{"formula": "Hf10VSnSb4", "sg": "C2", "case": "P substituting for Sb, 1 in 8", "xc": "r2SCAN meta-GGA", "ΔE_sub [eV]": -0.69}
{"formula": "tetragonal Ba2RuN2 (barium ruthenium nitride)", "sg": "#139", "case": "La-for-Ba substitution, site fraction 1/10", "xc": "SOGGA", "ΔE_sub [eV]": -0.91}
{"formula": "monoclinic InAl4P3Sb2", "sg": "#8", "case": "C-for-P substitution (site 3 of 3), site fraction 1/9", "xc": "HSE06 hybrid DFT", "remark": "doubtful: it includes the strain energy of another functional's geometry", "ΔE_sub [eV]": 2.48}
{"formula": "tetragonal FeIr2Pt intermetallic", "sg": "#119", "case": "Co-for-Fe substitution, site fraction 1/8", "xc": "DFT (PBEsol)", "ΔE_sub [eV]": 0.31}
{"formula": "1T-HfTe2", "sg": "#164", "case": "Na-for-Hf substitution, site fraction 1/9", "xc": "PET-OMat-S (machine-learned potential)", "remark": "doubtful: it includes the strain energy of another functional's geometry", "ΔE_sub [eV]": 2.24}
{"formula": "tetragonal BaAuSn3 intermetallic", "sg": "#107", "case": "Cd-for-Au substitution, site fraction 1/5", "xc": "r2SCAN+SOC", "remark": "doubtful: it includes the strain energy of another functional's geometry", "ΔE_sub [eV]": 0.87}
{"formula": "cubic TiNi7 intermetallic", "sg": "#225", "case": "Mn-for-Ti substitution, site fraction 1/4", "xc": "DFT (PBEsol)", "ΔE_sub [eV]": 1.35}
{"formula": "triclinic Mo4S4Se3Te", "sg": "#1", "case": "I-for-S substitution (site 1 of 4), site fraction 1/8", "xc": "optPBE-vdW", "ΔE_sub [eV]": 1.71}
{"formula": "Y2BiTe", "sg": "R-3m", "case": "I substituting for Te, 1 in 7", "xc": "r2SCAN meta-GGA", "ΔE_sub [eV]": 1.41}
{"formula": "In2Si2O7", "sg": "Fd-3m", "case": "Pt substituting for In, 1 in 8", "xc": "DFT (PBEsol)", "ΔE_sub [eV]": 4.31}
{"formula": "hexagonal Y2SnN (yttrium tin nitride)", "sg": "#194", "case": "O-for-N substitution, site fraction 1/8", "xc": "MACE-MPA-0 (machine-learned potential)", "ΔE_sub [eV]": -2.24}
{"formula": "tetragonal HfZrTi2N4 (hafnium zirconium titanium nitride)", "sg": "#123", "case": "Mo-for-Ti substitution, site fraction 1/8", "xc": "vdW-DF-C09", "remark": "doubtful: it includes the strain energy of another functional's geometry", "ΔE_sub [eV]": 3.02}
{"formula": "Cr23C6-type Co23B6", "case": "Sb-for-Co substitution (next to 3 B), site fraction 1/23", "xc": "r2SCAN+rVV10", "remark": "doubtful: it includes the strain energy of another functional's geometry", "ΔE_sub [eV]": 2.58}
{"formula": "hexagonal Ti3Al intermetallic", "sg": "#194", "case": "Au-for-Al substitution, site fraction 1/6", "xc": "PET-OMAD-S+D3(BJ) (machine-learned potential)", "ΔE_sub [eV]": 0.15}
{"formula": "HfNb3V2N6", "sg": "P3m1", "case": "Ti substituting for Hf, 1 in 4", "xc": "DFT (PBEsol)", "ΔE_sub [eV]": -0.45}
{"formula": "Mg2SiO4", "sg": "Cmc21", "case": "Lu substituting for Mg (4-fold site), 1 in 12", "xc": "r2SCAN meta-GGA", "ΔE_sub [eV]": 1.97}